| formula | space group | theory | Young's modulus E [GPa] |
|---|---|---|---|
| magnesium vanadium oxide Mg4VO5 | No. 166 | r2SCAN+U | 310 |